We ran HSE06 on r²SCAN geometries on a Ga atom (neighbours O at 1.82, 1.84, 1.86 and 1.86 Å; nearest metal Ga at 2.97 Å; 4.01 Å from the defect) at an O vacancy holding one H (charge 0; as H on metal; the missing O was bonded to 3 Ga; nearest metals Ga at 1.9 Å, Ga at 2.1 Å, Ga at 2.1 Å, Ga at 3.1 Å and Ga at 3.6 Å) in amorphous-phase Ga₂O₃ (remark: not checked against measurements; a learned potential made the glass; this method's Ga and In couplings were 30 to 70% too small in two measured radicals; the isotropic part lacks core polarization; this form is never the stable one in HSE06) and found that its Fermi contact term of the ⁶⁹Ga nucleus is 155 MHz, its principal hyperfine parameter A_ii(⁶⁹Ga), smallest by absolute value is 150 MHz, its ⁶⁹Ga hyperfine principal value (intermediate in magnitude) is 151 MHz and its principal ⁶⁹Ga HFCC (largest in magnitude) is 165 MHz.